DFT results

r2SCAN gives InIr₂Mg₄Si [P6̄m2] a bulk resistivity times mean free path along the axis where the product is largest of 20.8 ×10⁻¹⁶ Ω m².
r2SCAN predicts that AgCuMg₂As₂ [Pm] has a bulk resistivity times mean free path along the axis where the product is largest of 621 ×10⁻¹⁶ Ω m².
r2SCAN+U predicts that MoMn₂Sr₃O₉ [P3̄m1] has a bulk resistivity times mean free path along the axis where the product is largest of 391 ×10⁻¹⁶ Ω m² and a transport spin polarisation of 100 %.
r2SCAN gives CaGa [Pnma] a bulk resistivity times mean free path along the axis where the product is largest of 28.4 ×10⁻¹⁶ Ω m².
r2SCAN+rVV10 predicts that AsTe [P3̄m1] has a bulk resistivity times mean free path along the axis where the product is largest of 577 ×10⁻¹⁶ Ω m².
r2SCAN predicts that MgRh5Al4 [P4/mmm] has a bulk resistivity times mean free path along the axis where the product is largest of 27.9 ×10⁻¹⁶ Ω m².
r2SCAN gives Pt₄BaB [Pnma] a bulk resistivity times mean free path along the axis where the product is largest of 57.7 ×10⁻¹⁶ Ω m².
r2SCAN+rVV10 predicts that NbSrP [P4/nmm] has a bulk resistivity times mean free path along the axis where the product is largest of 224 ×10⁻¹⁶ Ω m².
r2SCAN gives GaCr₃N [P4̄m2] a bulk resistivity times mean free path along the axis where the product is largest of 40.9 ×10⁻¹⁶ Ω m².
r2SCAN predicts that Al₂Ga₄Sr₃ [C2/m] has a bulk resistivity times mean free path along the axis where the product is largest of 53.6 ×10⁻¹⁶ Ω m².
r2SCAN gives Zn₂MgCuS₄ [I4̄2m] a bulk resistivity times mean free path along the axis where the product is largest of 30.1 ×10⁻¹⁶ Ω m² and a transport spin polarisation of -61 %.
r2SCAN gives Ba3Pt2Au [Cmmm] a bulk resistivity times mean free path along the axis where the product is largest of 31.1 ×10⁻¹⁶ Ω m².